Calculated properties

## InGaZnO4 (amorphous, low density, 4.75 g/cm³), O atom (neighbours Ga at 1.81 Å (which has 4 O), Ga at 1.86 Å (4 O), In at 2.08 Å (5 O)), defect-free, quenched sample 4
r2SCAN meta-GGA results
remark: not checked against measurements; a learned potential made the glass
initial-state O 1s binding-energy shift (relative to its element's mean in the defect-free film): 0.33 eV